Calculated properties

[DFT-PBEsol] bcc Fe (space group Im-3m): unit cell dimension a = 2.785 Å, density = 8.590 g cm⁻³, avg. NN distance rNN = 2.412 Å; vs experimental value: a = 2.866 Å (bcc, 293 K, high-purity iron), density = 7.86 g/cm³ (pure)
[DFT-r2SCAN] ScBi3Ru2O9 (space group C2/m): unit cell dimension a = 16.87 Å, length of lattice vector b = 5.817 Å, lattice constant c = 4.028 Å, density = 8.584 g cm⁻³, avg. NN distance rNN = 2.073 Å, cell angle beta (conventional cell) = 94.66 degrees
[DFT-r2SCAN] Ti₃VAl₂N₂ (space group P3m1): unit cell dimension a = 2.945 Å, lattice constant c = 13.51 Å, density = 4.525 g cm⁻³, avg. NN distance rNN = 2.234 Å
[DFT-PBEsol] Ga₂AlSb₃ (space group F222): unit cell dimension a = 3.081 Å, length of lattice vector b = 7.700 Å, lattice constant c = 23.14 Å, density = 6.433 g cm⁻³, avg. NN distance rNN = 2.816 Å
[DFT-r2SCAN] Ag₄Cu₃Al (space group I4/mmm), +2.4% uniaxial strain parallel to [001]: unit cell dimension a = 3.918 Å, lattice constant c = 15.48 Å, density = 9.072 g cm⁻³, avg. NN distance rNN = 2.735 Å, shortest Ag–neighbor distance in the first coordination shell = 2.724 Å, longest Ag–X distance (X = first-shell neighbor) = 2.772 Å
[DFT-PBEsol] tetragonal perovskite BaTiO₃: unit cell dimension a = 3.957 Å, lattice constant c = 4.051 Å, density = 6.103 g cm⁻³, avg. NN distance rNN = 2.084 Å; vs experimental value: a = 4, c = 4.03 Å (tetragonal perovskite (E2_1)), density = 6.08 g/cm³ (tetragonal, 293 K)
[DFT-r2SCAN] YLuH2O2S2 (space group Pm), +1.2% biaxial strain in the (001) plane: unit cell dimension a = 5.472 Å, length of lattice vector b = 3.924 Å, lattice constant c = 6.242 Å, density = 4.918 g cm⁻³, avg. NN distance rNN = 1.742 Å, shortest O–neighbor distance in the first coordination shell = 0.973 Å
[DFT-r2SCAN] Ca₂Cu₆P₅ (space group I4/mmm), -1.6% (001) biaxial strain: unit cell dimension a = 3.927 Å, lattice constant c = 24.80 Å, density = 5.350 g cm⁻³, avg. NN distance rNN = 2.422 Å, shortest P–neighbor distance in the first coordination shell = 2.251 Å, longest P–X distance (X = first-shell neighbor) = 2.373 Å; vs experimental value: unstrained Ca2Cu6P5 (I4/mmm): a = 4.015, c = 24.657 Å